Simulation summary

a (0001)-oriented titanium surface (P6/mmm) (9.3 Å film) was studied in DFT (r2SCAN), where its surface energy equals 2.0 J/m2. In the lab, Ti (phase not stated) shows a mean surface energy of 1.69 J/m² (at melting point).
Within hybrid DFT (HSE06), substitutional bromine on the tellurium site (Br_Te) (6-fold site) in a sheet of antimony(III) telluride (8.33% Br) is found to have a calculated widest gap near the Fermi level of 0.581 eV and a calculated gap between filled and empty levels of 0.000 eV.
Al6CuPt2 (P-3m1) was studied in PET-OMAD-S (machine-learned potential), where its elastic constant C44 equals 38.00 GPa and its Poisson's ratio (Hill average) equals 0.330.
Ge2SnN4 (I-42d) was studied in PET-MAD-S 1.6 (machine-learned potential), where its bulk modulus equals 170 GPa.
a (010)-oriented orthorhombic nickel germanide surface (8.7 Å film) was studied in DFT-PBEsol, where its density of states within about 0.4 eV of the Fermi level equals 0.542 states/eV per atom.
Ga2SeS (Pmn21) was studied in DFT-PBE, where its calculated band gap equals 1.3 eV.
Within SevenNet-l3i5+D3(BJ) (machine-learned potential), TiGe2O6 (C2) is found to have a transverse speed of sound in a polycrystal of 2.120 km/s and an elastic Debye temperature of 281.9 K.
Within DFT-PBEsol, SnAl4O8 (C2/m) is found to have a lattice constant a of 11.67 Å, a lattice constant b of 3.008 Å, a lattice constant c of 9.379 Å and a β of the conventional cell of 123.0 °.